With r²SCAN+rVV10, we obtain for Co3IrTe8 (space group C2/m) an EFG V_zz (Ir) of 2.76 ×10²¹ V/m², a η_Q(Ir) of 0.11, a magnitude of the Ir quadrupole coupling constant of 54.5 MHz and a highest NQR transition frequency for Ir of 27.3 MHz.
Calculations on interstitial Ru in HfO2 (space group Pca21) with r²SCAN with HSE06 band edges (remark: further charges may be stable) yield a full width at half maximum of the emission band at 300 K for hole capture at charge +1 of 0.80 eV.
With r²SCAN+SOC, we obtain for Fe2VSi (space group Fm-3m) a MAE/V of -0.96 MJ/m³ and a MCA energy of -0.13 meV per magnetic atom.
Calculations on orthorhombic intermetallic Sr2AgHg (space group #38) with r2SCAN meta-GGA yield an EFG V_zz (Hg) of 9.91 ×10²¹ V/m², a η_Q(Hg) of 0.32, a magnitude of the Hg quadrupole coupling constant of 92.7 MHz and a highest NQR transition frequency for Hg of 47.2 MHz.
Calculations on O on N's site in MgSnN2 (space group Pna21) (site 4a at 0.08 0.62 0.38, in equilibrium with the phases into which the crystal would decompose) with r²SCAN with HSE06 band edges yield a formation energy for E_F in the middle of the band gap of 0.78 eV.
With r2SCAN meta-GGA, we obtain for Au-197 Moessbauer spectrometry of monoclinic AuIrS2O8 (space group #12) a Mössbauer quadrupole splitting of gold of -2.26 mm/s, an EFG V_zz (Au) of -20.9 ×10²¹ V/m² and a η_Q(Au) of 0.35.
With r2SCAN meta-GGA, we obtain for CoPd3Pt4 (space group I4/mmm) an EFG V_zz (Co) of -4.32 ×10²¹ V/m², a magnitude of the Co quadrupole coupling constant of 43.9 MHz, a highest NQR transition frequency for Co of 9.41 MHz, an EFG V_zz (Pt) of -1.52 ×10²¹ V/m² and a η_Q(Pt) of 0.45.
With r2SCAN meta-GGA, we obtain for Gd5Pt3 (space group P63/mcm) an EFG V_zz (Pt) of 11.3 ×10²¹ V/m² and a η_Q(Pt) of 0.76.